First-principles data

orthorhombic Pt3Ge2 (101) grown on cubic beryllium selenide (100) by r²SCAN+rVV10 => shortest interatomic distance across the interface 2.28 Å, dipole potential step across the interface -0.0131 eV
P6/mmm ZrB2(11-20) on P4mm BaTiO3(100) by r²SCAN+rVV10 => shortest interatomic distance across the interface 1.46 Å, dipole potential step across the interface -0.301 eV
cubic titanium carbide (100) grown on rhombohedral strontium cyanamide (01-12) by r²SCAN+rVV10 => shortest interatomic distance across the interface 2.27 Å, dipole potential step across the interface 1.30 eV
marcasite-type nickel diantimonide (101) grown on tetragonal germanium dioxide (100) by r²SCAN+rVV10 => shortest interatomic distance across the interface 2.32 Å, dipole potential step across the interface -1.35 eV
bcc niobium (110) grown on orthorhombic zirconium(IV) nitride (101) by r²SCAN+rVV10 => shortest interatomic distance across the interface 2.09 Å, dipole potential step across the interface 1.53 eV
δ-NbN (100) grown on rhombohedral NaScO2 (10-14) by r²SCAN+rVV10 => shortest interatomic distance across the interface 2.12 Å, dipole potential step across the interface 1.48 eV
bcc tantalum (110) grown on monoclinic lanthanum vanadate (010) by r²SCAN+rVV10 => shortest interatomic distance across the interface 2.12 Å, dipole potential step across the interface 1.19 eV
Fm-3m CaO(100) on P41212 SiO2(001) by r²SCAN+rVV10 => shortest interatomic distance across the interface 1.69 Å, dipole potential step across the interface -3.95 eV
fcc gold (111) grown on trigonal barium zincate (0001) by r²SCAN+rVV10 => shortest interatomic distance across the interface 2.19 Å, dipole potential step across the interface 0.981 eV
cubic HfRu (100) grown on cubic ScPtSb (100), fit 3 by r²SCAN+rVV10 => shortest interatomic distance across the interface 2.73 Å, dipole potential step across the interface 0.472 eV
β-W (110) grown on monoclinic Lu2WO6 (001) by r²SCAN+rVV10 => shortest interatomic distance across the interface 1.88 Å
fcc silver (111) grown on rhombohedral magnesium cyanamide (01-12) by r²SCAN+rVV10 => shortest interatomic distance across the interface 2.56 Å, dipole potential step across the interface 0.826 eV
P63/mmc Ti(10-10) on P4/mmm Ca3BN3(110) by r²SCAN+rVV10 => shortest interatomic distance across the interface 1.89 Å, dipole potential step across the interface 2.21 eV
Pm-3m Cu3Au(100) on Pnma Sr2Si(001), fit 2 by r²SCAN+rVV10 => shortest interatomic distance across the interface 2.44 Å, dipole potential step across the interface 2.40 eV
fcc palladium (111) grown on trirutile magnesium antimonate (001) by r²SCAN+rVV10 => shortest interatomic distance across the interface 2.05 Å, dipole potential step across the interface -0.773 eV
fcc silver (100) grown on cubic iron monosilicide (110), fit 3 by r²SCAN+rVV10 => shortest interatomic distance across the interface 2.40 Å, dipole potential step across the interface -0.957 eV